Computed values

We ran r2SCAN on r2SCAN+rVV10 geometries on a surface Zr atom (bonded to 6 O, and to C of the adsorbate; 0.8 Å below the adsorbate-free surface's top heavy atom) beside intact adsorbed InMe3 on clean monoclinic ZrO$_{2}$(-111) surface (surface coverage 0.75 nm⁻²) and found that its Bader charge on Zr in the ground state is 2.64 e and its Bader charge of Zr with the core hole (hole charge included) is 2.65 e.